Simulation summary

PET-OMAD-S (machine-learned potential) predicts that palladium(II) selenide (P6₃mc, no. 186) has an energy difference ΔE with respect to the P42/m phase of 247.5 meV per atom.